First-principles data

YCo4Ni8 in C2/m, neutral Ni vacancy (10-fold site), 26-atom cell / PBEsol / average outward displacement of the defect's nearest neighbors -0.002 Å / maximum atomic displacement in the host lattice 0.129 Å
Zn6SSe5 in Pmm2, neutral Se vacancy (site 3 of 3), 24-atom cell, from the pure elements / LDA (remark: doubtful: it includes the strain energy of another functional's geometry) / formation energy 4.22 eV
Ti₃AuAl₂(100) surface in Cmmm, 3.9 Å thick layer / r2SCAN / average nearest-neighbor distance ⟨dNN⟩ 2.677 Å / film thickness measured between the outermost atomic centers 2.081 Å / minimum interatomic distance 2.623 Å
GaSn₂Sb in I-42d / MACE-MPA-0 (machine-learned potential) / elastic modulus C44 14.88 GPa / Voigt-Reuss-Hill Poisson ratio ν_VRH 0.379 / Vickers hardness (empirical model) 1.721 GPa / polycrystalline P-wave velocity 3.272 km/s / transverse wave speed cT in a polycrystalline solid 1.447 km/s / elastic Debye temperature θD 152.0 K
Fe2NiGa in P4/mmm / PET-OMat-S (machine-learned potential) / bulk elastic modulus 143 GPa
Ti₆In₂O in Fm-3m / HSE06 (remark: doubtful: it includes the strain energy of another functional's geometry) / enthalpy of formation -0.77 eV per atom
WRu₅Si₄ in P4/mmm / BEEF-vdW (remark: doubtful) / DOS near EF (about ±0.4 eV) 0.302 states/eV per atom
SnGe₃Si₉C in Cm / BEEF-vdW (remark: doubtful: it includes the strain energy of another functional's geometry) / enthalpy of formation 0.18 eV per atom